- hexagonal hafnium diboride (No. 191), AlB2-type structure, in shear on (0001) along [2-1-10], other stresses relaxed: r2SCAN meta-GGA strain perpendicular to the slip plane at a shear strain of 1.4% 0.0 %, strain perpendicular to the slip plane at a shear strain of 3.5% 0.2 %, strain perpendicular to the slip plane at a shear strain of 7% 0.7 %, strain perpendicular to the slip plane at a shear strain of 10.5% 1.5 %, strain perpendicular to the slip plane at a shear strain of 14% 2.6 %, strain perpendicular to the slip plane at a shear strain of 17.5% 4.0 %
- amorphous Al2O3 surface with OH at an areal density of 7.2 nm⁻², surface O atom (bonded to 2 Al; 4.9 Å below the adsorbate-free surface's top heavy atom) beside reacted Mo(NtBu)2(NMe2)2 (turned into C12H31MoN4 (with H from the slab, on O)), coverage 0.45 per nm²: HSE06 ΔSCF on r²SCAN+rVV10 geometries (remark: its lab check passed, but had no case like this; one small patch, and a learned potential made the glass; the surface is metastable, as it has a lower form; other products may be lower) O 1s binding energy (referenced to the vacuum level of the adsorbate-free surface, calibrated to one measured line) 534.54 eV, EB(O 1s) − EB(substrate O 1s) -1.45 eV